First-principles data

Within r2SCAN+rVV10, the band of the bend of IrH bonded to 9 Ir and Si (the higher in wavenumber of 2 such; one mode per cell) at the reacting site before the step SiH2Cl* → SiH2* + Cl* (earlier: SiH2Cl2 dissociates at its bond to Cl) on bare Ir(111) (1.0 nm² cell) (remark: such values missed their lab check in r2SCAN+rVV10; one H had left the Si atom beforehand, which the equation doesn't show) is found to have a vibrational frequency in the harmonic approximation of 435 1/cm and a ν̃_harm with H replaced by ²H of 327 1/cm.
Within HSE06-D3(BJ)//r2SCAN+rVV10, the reaction O-H* + SiH3(NiPr2) → O-SiH3* + HNiPr2 (first ligand exchange) on hydroxylated m-HfO2 ((-111)) with surface densities of 2.3 terminal OH, 2.3 bridging OH and 2.3 H2O per nm² (1.31 nm² surface cell) (remark: r2SCAN+rVV10 missed its lab check on barriers; a higher saddle may lie on the way) is found to have a transition-state energy relative to the adsorbed state of 0.18 eV and an energy of the transition state above the separated reactants of -0.68 eV.
Within ωB97M-V//ωB97X-D3(BJ), the vapor-phase conversion of Sn(CH3)4 and NH2 into Sn(CH2)(CH3)3 and NH3 by an abstraction mechanism (remark: this method missed its lab check on activation energies) is found to have an enthalpy of activation at 298 K (doublet pathway, from separated reactants) of 34.7 kJ/mol.
Hf on Si's site next to Sn on Si's site in α-quartz SiO2 (space group P3221) (charge +1, spin 1/2, about C1 symmetry, nucleus: Si with 4 O at 1.59 to 1.63 Å, 3.71 Å from the atom with the most spin, mean of 2 alike) was studied in PBEsol on HSE06 geometries, where its spin-up minus spin-down electron count in the atom's Voronoi cell equals 0.000 electrons.
Within rev-vdW-DF2, the reaction cyclo[C(CH2CH3)CH2CH2CHCH]* → EtCpH* + H* on Rh(100) (EtCpH: 1-ethylcyclopentadiene) is found to have a C-H separation at the saddle point for the dissociating bond of 1.40 Å, a transition-state imaginary-mode wavenumber with immobile slab atoms, sign dropped of 584 1/cm, a total net Bader charge of the adsorbed species in the TS geometry of -0.14 e and a zero-point energy correction to the forward activation energy of -0.13 eV.
interstitial O near the interface of amorphous La2O3 on amorphous SiO2 (4.4 Å into the amorphous La2O3 from interface 1, bonded to 2 La + 1 Si at charge +2, bonded to 2 La + 1 Si at charge -2) was studied in HSE (remark: one site in one model; the defect moves or rebonds away from this site; its depth differs with its charge; this method missed its lab check), where its isotropic hyperfine coupling constant A_iso of the 17O nucleus with the most spin density, charge state +1 equals -72.8 MHz.
Within HSE, an O vacancy with added H near the SiO2/Si(001) interface (1.1 Å deep in a-SiO2, measured from interface 1) (remark: one site in one model) is found to have a net spin moment of the cell at charge +1 of 0.00 μ_B, a length of the shortest bond formed by the H atom, with Si, charge state +1 of 1.465 Å and an IAO-based partial atomic charge on H at total charge +1 of -0.19 e.
Within r2SCAN molecular dynamics, the recoil ejection of W from the surface of O-modified W(110) (7.1 O nm⁻² added to the bare surface) (outward kick perpendicular to the surface on the W atom (10 W-W plus 2 W-O surface bonds, 1.15 Å below the top atom), 0.85 nm² supercell at 0 K, one trajectory after 14.09 eV recoil) is found to have an outward normal displacement of W at t = 140.06 fs of 3.53 Å, an outward normal displacement of W at t = 182.01 fs of 4.02 Å, an outward normal displacement of W at t = 232.31 fs of 4.52 Å and an outward normal displacement of W at t = 286.3 fs of 5.01 Å.
the reaction SiH3CH3* → CH3* + SiH3* on Si-terminated IrSi(011) (axes b < a < c) precovered with 5.1 F per nm² (surface cell area 1.57 nm²) was studied in RPBE//rev-vdW-DF2 (remark: it may split as it lands; the barrier may be too high, as the path starts above the reactants' lowest state; the surface itself rearranges; the layer rearranges into a higher form than its reference, and a lower one may exist), where its forward activation barrier from the adsorbed reactant equals 3.33 eV.
Within optB88-vdW//rev-vdW-DF2, the reaction Co(Me-amd)2* + H* → Co(Me-amd)* + HMe-amd* on Si-terminated CoSi2(111) precovered with 8.1 H per nm² (1.49 nm² cell, HMe-amd: N,N'-dimethylacetamidine, Me-amd: N,N'-dimethylacetamidinate) (remark: the same calculation in rev-vdW-DF2 missed its lab check on clean surfaces' barriers; it may split as it lands; the layer has a lower arrangement that the search missed) is found to have a reaction barrier referenced to the separately adsorbed reactants of 1.54 eV.
Within rev-vdW-DF2, Si3H8 adsorbed on Ru/Si-terminated CsCl-type RuSi(110) precovered with 3.1 PF3 per nm² (0.97 nm² cell) (remark: this method missed its lab check on clean surfaces; an adsorbate has partly split; it may split as it lands) is found to have a surface binding energy of the adsorbate, E_b (negative if bound) of -2.29 eV and an adsorption energy relative to that on the clean surface (positive = destabilized) of 1.58 eV.
Within PBEsol ΔSCF on r2SCAN+rVV10 geometries, a surface Al atom (bonded to 3 N, and to C of the adsorbate; 1.7 Å below the adsorbate-free surface's top heavy atom; one of 2 alike) beside intact adsorbed AlMe3 on AlN(0001) surface with three F atoms per four surface Al atoms (coverage = 1.00/nm2) (remark: its lab check passed, but had no case like this; the slab has an unscreened polarization field; the slab's own field lowers the top's lines by roughly 0.55 eV against the substrate's; a bond of the surface opens) is found to have an Al 2p3/2 BE shift from the substrate signal of -0.14 eV.
Within HSE06 ΔSCF on r2SCAN+rVV10 geometries, an F atom (bonded to Ga of the surface) of the adsorbed product of the step WF6 → WF5* + F* on clean GaN(10-10) (coverage = 1.01/nm2) (remark: its lab check passed, but had no case like this; the product may have lower forms) is found to have a F 1s core ionization energy (relative to the vacuum level of the surface with no adsorbate, calibrated using one experimental peak) of 688.69 eV.
Within rev-vdW-DF2, the transfer of the cyclic ligand from Ni(cyclo[CCHCHCHCH])* to the Al-terminated NiAl(100) surface, leaving a bare Ni adatom (remark: this method puts whole depositions too far uphill) is found to have an energy of reaction with all species adsorbed separately of 0.12 eV.
Within rev-vdW-DF2 on r2SCAN+rVV10 geometries, one Cl atom on free-standing monolayer 1H-WSe2 with two Se vacancies, one in each face and as close as they can be (at the transition state for passing through) (remark: bonds of the sheet break open) is found to have a net spin moment of 1 μ_B.
Within GGA-PBEsol, tetragonal P42/nmc HfO2 with Sn substituting 6.25% of the cations (epitaxially strained to the (111) plane of the polar phase at +2% biaxial strain, in its own lowest-energy orientation, single Hf30Sn2O64 SQS) (remark: the same calculation in r2SCAN+rVV10 missed its lab check; the tetragonal cell is distorted, and is tetragonal only on average) is found to have an energy difference from the polar Pca2_1 film, E − E_film(Pca2_1) of 40.3 meV per formula unit.
Si_Zr–Ga_Zr in monoclinic ZrO2 (space group #14) (defect charge of -1) was studied in r²SCAN, where its Bader effective charge of an individual O atom at a distance of 1.0 Å from the defect center equals -1.48 e, its Bader effective charge of an individual O atom at a distance of 1.8 Å from the defect center equals -1.51 e, its Bader effective charge of an individual O atom at a distance of 2.3 Å from the defect center equals -1.35 e, its Bader effective charge of an individual O atom at a distance of 2.5 Å from the defect center equals -1.51 e, its Bader effective charge of an individual O atom at a distance of 2.6 Å from the defect center equals -1.36 e and its Bader effective charge of an individual O atom at a distance of 2.7 Å from the defect center equals -1.29 e.
The band of the symmetric C-H stretch of CH3 bonded to N (2 modes per cell) at the reacting site after the step Si-H* + Mo(NtBu)2(NMe2)2 → Si-Mo(NtBu)2(NMe2)* + HNMe2 on H-terminated Si(100)-(2×1) (one H per dimer atom) (cell area 1.2 nm²) was studied in GGA-PBEsol (remark: not checked against measurements; the product may have lower forms), where its infrared intensity per cell for polarization perpendicular to the surface equals 25 km/mol.
Within optB88-vdW//rev-vdW-DF2, the reaction Si2H6* → SiH3SiH2* + H* on Si-terminated tetragonal MoSi2(112) precovered with 1.8 C6H6 per nm² (1.65 nm² cell) (remark: the same calculation in rev-vdW-DF2 missed its lab check on clean surfaces' barriers; DFT didn't follow the whole path; the clean surface's cell may differ in width; it binds differently on the clean surface) is found to have a difference in gas-referenced transition-state energy between the covered and clean surfaces (covered − clean) of -0.21 eV.
Within r2SCAN+rVV10//rev-vdW-DF2, Mo5Si3 deposition via 5 MoF6(g) + 13 SiH3CH3(g) → Mo5Si3(s) + 10 SiF3CH3(g) + 18 H2(g) + 3 CH4(g) (remark: this method missed its lab check, putting depositions too far uphill) is found to have an electronic reaction energy ΔE_r of -40.68 eV, a free energy change of the reaction at 200 °C, 1 bar of each gas of -47.39 eV, a free energy change of the reaction at 300 °C, 1 bar of each gas of -48.71 eV and a free energy change of the reaction at 400 °C, 1 bar of each gas of -50.07 eV.
Ta on Ga's site in zinc-blende GaSb (space group F-43m) (neutral, 2 unpaired electrons) was studied in PBEsol (partly with r2SCAN force constants) + T-matrix and Boltzmann transport (remark: the same calculation in r2SCAN missed its lab check; leaves out scattering by the defect's spin or reorientation; the host's gap nearly or wholly closes in this functional; sensitive to a small gap between the defect's levels), where its defect concentration for a 10% reduction in lattice thermal conductivity at 300 K equals 3.9e+18 cm⁻³ and its defect concentration for a 50% reduction in lattice thermal conductivity at 300 K equals 8.3e+19 cm⁻³.
the post-reaction complex of the ligand exchange Ti(CH3)3Cl + Al(CH3)3 → Ti(CH3)4 + Al(CH3)2Cl in the gas phase (calculated as a singlet) was studied in PW6B95-D3(BJ)//ωB97X-D3(BJ) (remark: not checked against measurements), where its H − H(separated reactants) at 298 K equals -38.5 kJ/mol.
N on O's site near the interface of amorphous Al2O3 on amorphous InGaZnO4 (5.2 Å into the amorphous Al2O3 from interface 2, at a site bonded to 3 Al) was studied in TASK (remark: one site in one model; the same calculation in HSE06 missed its lab check), where its 0/-1 trap level above the valence band edge of amorphous InGaZnO4 equals 1.71 eV.
Fluorine trapped by the tantalum vacancy in Ta2C (space group #164) (F adjacent to 3 Ta, relative to the vacancy-free host and F2 gas, pure Ta as reservoir for the removed Ta) was studied in RPBE on rescaled r2SCAN geometries (remark: not checked against measurements), where its heat of solution without zero-point correction equals 1.93 eV and its ZPE-corrected solution energy (ZPE from r2SCAN) equals 1.97 eV.
the second intermediate in the aqueous cleavage of the Si-Si bond of Si(OH)3-Si(GeH3)3 (a cluster model of SiGe) by OH⁻ (3 further explicit waters, etchant at 1 mol/L, associative path; at this point: with the bond broken and a new group on the center) was studied in ωB97M-V/SMD//B3LYP-D4, where its charge of the central Si in Knizia's intrinsic atomic orbital scheme equals 1.93 e and its intrinsic atomic orbital (IAO) charge of the departing silicon equals -0.37 e.
the reaction Rh(CH2CHCH2)(CO)2* → Rh(CO)2* + CH2CHCH2* on Si-terminated MnP-type RhSi(011) (axes b < a < c) precovered with 20.2 Rh per nm² (surface cell area 1.58 nm²) was studied in harmonic transition-state theory on optB88-vdW//rev-vdW-DF2 (remark: the same calculation in rev-vdW-DF2 missed its lab check on clean surfaces' barriers; an adsorbed state may be short-lived; it may split as it lands; the surface itself rearranges; may be too fast, as any rise to the separated fragments isn't counted), where its log10 k_f(200 °C) in s⁻¹ equals 12.3, its log10 k_f(300 °C) in s⁻¹ equals 12.6 and its log10 k_f(400 °C) in s⁻¹ equals 12.9.
the gas-phase dissociation NbCl4(OtBu)⁻ → NbCl3(OtBu) + Cl⁻ was studied in ωB97M-V//ωB97X-D3(BJ) (remark: not checked against measurements), where its energy of dissociation at 0 K equals 2.40 eV.
V_Si–N_C in 3C-SiC (space group #216) (3C polytype, charge -1, spin 1, about C3v symmetry, nucleus: C with 3 Si at 1.82 to 1.83 Å, with the most spin, mean of 3 alike) was studied in DD-PBE0 on HSE06 geometries, where its carbon-13 contact hyperfine coupling equals 62.6 MHz, its ¹³C anisotropic hyperfine parameter b (A∥ = a + 2b) equals 22.7 MHz and its spin-up minus spin-down electron count in the atom's Voronoi cell equals 0.522 electrons.
Within HSE, S_N–Be_B in BN (space group #216) (most stable configuration of each charge state) (remark: not checked against measurements) is found to have a relaxation volume in charge state 0 of 11.1 Å3, a strain derivative of the formation energy in charge state 0 under tensile biaxial strain in the (001) plane of -437 meV/%, a rate of change of the formation energy with uniaxial-stress tensile strain along [110], q = 0, lowest value over orientations of -236 meV/% and a highest slope of formation energy vs. tensile strain among defect orientations, uniaxial stress along [110], charge 0 of -205 meV/%.
Within LAK on r2SCAN geometries, an O atom (bonded to 3 Ga; 3.32 Å from the defect) at interstitial H (charge -1; as H on metal; nearest metals Ga at 1.6 Å, In at 2.3 Å, Ga at 3.0 Å, In at 3.1 Å and Ga at 3.2 Å) in amorphous In-Ga-O with In:Ga = 1:5 (remark: such values missed their lab check; a learned potential made the glass; usually not the lowest form at this charge) is found to have a nuclear quadrupole coupling constant C_Q of ¹⁷O of 4.33 MHz.
Within r2SCAN+rVV10, the band of the antisymmetric N-H stretch of hydrogen-bonded NH2 bonded to Hf and Si (mixed with the N-H stretch of weakly hydrogen-bonded NH2 bonded to Hf and Si; one mode per cell) at the reacting site after the step N-H* + HfI4 → N-HfI3* + HI on β-Si3N4(0001) (NH2: 6.0 nm⁻², NH: 6.0 nm⁻²) (cell area 1.5 nm²) (remark: such values missed their lab check in r2SCAN+rVV10; the product may have lower forms; rough for a hydrogen-bonded group) is found to have a Morse-corrected vibrational frequency of 3324 1/cm.
the gas-phase dissociative electron attachment e⁻ + P(iPr)3 → P(iPr)2⁻ + iPr was studied in ωB97M-V//ωB97X-D3(BJ) (remark: not checked against measurements), where its reaction threshold energy from thermochemistry at 0 K equals 1.87 eV.